Al5Co6Fe (No. 65) / DFT-PBEsol / highest spin polarisation of the phonon-limited conductivity along any direction 0.00 % / abs(mean current spin polarization), e–ph scattering only 0.00 % / phonon-limited resistivity along the most conductive direction at 300 K 21.77 μΩ·cm